LiCa [#221], (221) facet / r2SCAN+rVV10 / WF 2.90 eV
CsAu$_2$Sn$_2$ [#12], (100) facet / r2SCAN / WF 1.68 eV